First-principles data

According to r²SCAN+rVV10, a cubic aluminum (111)/monoclinic aluminum niobate (110) stack (remark: this method failed a lab check: work of separation) has an interfacial work of separation of 0.929 J m⁻².

According to r²SCAN+rVV10, a molybdenum (110)/hafnium oxide (111) (baddeleyite type) stack (remark: this method failed a lab check: a work of adhesion's change between two substrates) has an interfacial work of separation of 1.75 J m⁻², an adhesion energy Wad (capped at twice the metal's surface energy) of 1.75 J m⁻² and a contact angle of 119 degrees.